Calculated properties

At the r2SCAN+rVV10 level, a MgTa2O6(100)/orthorhombic perovskite BaTiO3(100) stack shows an ideal work of separation of 1.49 J m⁻², a minimum interfacial distance of 1.85 angstrom and an interface dipole potential step ΔV of 1.20 eV.
According to r2SCAN+rVV10, the La(111)/V-terminated V2AlC(0001) interface (remark: this method failed its lab check) has an ideal work of separation of 2.91 J m⁻², an adhesion work (no more than twice the surface energy of the metal) of 1.70 J m⁻² and a contact angle of 0 degrees.
At the r2SCAN+rVV10 level, a Mo2GaC(0001)/4H SiC(0001)A stack (remark: this method failed a lab check: work of separation) shows an ideal work of separation of 5.28 J m⁻².
At the r2SCAN+rVV10 level, the Ca(111)/Mo2C(110) interface shows an ideal work of separation of 2.47 J m⁻², an adhesion work (no more than twice the surface energy of the metal) of 1.12 J m⁻², a contact angle of 0 degrees and an interface spacing of 1.92 angstrom.
At the r2SCAN+rVV10 level, Ag(111) on TiSi2(111) (C49 structure) shows an ideal work of separation of 1.93 J m⁻², an adhesion work (no more than twice the surface energy of the metal) of 1.93 J m⁻², a contact angle of 56 degrees and an interface spacing of 1.94 angstrom.
According to dielectric-dependent PBE0, a-HfO2 on SiGe (remark: a learned potential made the glass; this method failed its lab check) has a calculated Eg (insulator) of 6.232 eV.
According to r2SCAN+rVV10 with HSE06 band edges, a MgCu2(100)/ZnSiAs2(100) Schottky contact (remark: this method failed a lab check: a barrier's change between two metals on one substrate) has a barrier height ΦBn of 1.08 eV and a barrier height ΦBp of 0.61 eV.
At the r2SCAN+rVV10 level, a Zr(10-10)/Zn2SnO4(101) [spinel (111)] stack (remark: this method failed a lab check: work of separation) shows an ideal work of separation of 3.21 J m⁻².
According to r2SCAN+rVV10, the RuAl(110)/Y-terminated YB2(11−21) interface has an ideal work of separation of 2.48 J m⁻², an adhesion work (no more than twice the surface energy of the metal) of 2.48 J m⁻², a contact angle of 95 degrees and an interface spacing of 1.99 angstrom.
According to r2SCAN+rVV10 with HSE06 band edges, the MgO(100)/Bi2O2Te(103) heterojunction has a barrier height for holes going from MgO to Bi2O2Te of -1.99 eV.
At the r2SCAN+rVV10 level, a Dy(10-11)/InSb(110) stack (remark: this method failed a lab check: work of separation) shows an ideal work of separation of 1.91 J m⁻².
At the r2SCAN+rVV10 with HSE06 band edges level, Fm-3m Ir2P(110) on F-43m ZnS(110) (remark: this method failed a lab check: a barrier's change between two metals on one substrate) shows a barrier height ΦBn of 1.72 eV and a barrier height ΦBp of 1.68 eV.
At the r2SCAN+rVV10 level, a ferroelectric orthorhombic HfO2(100)/NiSi(001) stack (remark: this method missed its lab check) shows a film ε∞,zz (z along the surface normal) of 4.63.
At the r2SCAN+rVV10 level, a WS2(0001)/SrGa4O7(100) stack shows an ideal work of separation of 0.54 J m⁻², a minimum interfacial distance of 2.60 angstrom and an interface dipole potential step ΔV of -1.55 eV.
According to r2SCAN+rVV10, a TiC(100)/In5Cl9(01-12) stack (remark: this method failed a lab check: work of separation) has an ideal work of separation of 0.33 J m⁻².
According to DFT-r2SCAN, CoNi in contact with a-SiO2 (remark: a learned potential made the glass) has an effective work function (EWF) of 4.252 eV, a metal work function after separation from the dielectric of 4.443 eV and a work of separation W_sep without relaxation of 0.701 J m⁻².